Calculated properties

We ran r2SCAN on Rb$_{3}$ScP$_{2}$ (Ibam, orthorhombic) and found that its hole mass in the heaviest direction is 5.10 mₑ, its density-of-states mass of the holes is 1.18 mₑ, its holes' distance to the next band at their edge is 0.73 eV and its holes' least distance to the next band, among the states near their edge is 0.43 eV.
We ran r2SCAN on CaSb2S4 (R-3m) (remark: without LO-TO splitting) and found that its highest zone-center phonon is 290 cm⁻¹.
When Na$_{2}$B$_{2}$O$_{3}$(OH)$_{2}$ (C2, monoclinic) is calculated with r2SCAN, the formation energy is -2.03 eV per atom.
We ran r2SCAN+rVV10 on KPb (R-3m) and found that its formation energy is -0.12 eV per atom.
When Pb$_{4}$SCl$_{6}$ (Imm2, orthorhombic) is calculated with r2SCAN+rVV10, the magnetic moment is 0.00 μB per atom.
When CuCdSb (F-43m) is calculated with isotropic Eliashberg theory in r2SCAN, the superconducting temperature by isotropic Eliashberg theory is 0.0 K.
When Tl$_{3}$Bi$_{2}$I$_{9}$ (P$\bar{3}$m1, trigonal) is calculated with r2SCAN+rVV10, the density-of-states mass of the electrons is 0.32 mₑ, the electron mass in the lightest direction is 0.25 mₑ, the electron mass in the heaviest direction is 0.35 mₑ, the electrons' distance to the next band at their edge is 0.91 eV, the density-of-states mass of the holes is 6.35 mₑ and the hole mass in the lightest direction is 1.62 mₑ.
We ran r2SCAN+rVV10 on LiBeGe (P4/nmm, tetragonal) and found that its magnetic moment is 0.00 μB per atom.
We ran r2SCAN on DyPdGa (Pnma, orthorhombic) and found that its volume is 19.4 Å³ per atom.
We ran PBEsol on Y$_{2}$NbRu$_{2}$Os (P4/mmm, tetragonal) and found that its density is 10.28 g/cm³ and its states at Fermi level is 0.38 per eV per atom.
We ran r2SCAN on Nd$_{4}$Ti$_{4}$O$_{9}$Se$_{5}$ (P4/mmm, tetragonal) and found that its density is 5.69 g/cm³ and its energy above competing phases is 41 meV/atom.
We ran r2SCAN on Sr$_{2}$HgMoO$_{6}$ (P2$_{1}$/c, monoclinic) and found that its density is 6.63 g/cm³, its energy above competing phases is 115 meV/atom and its cohesive energy is 4.96 eV/atom.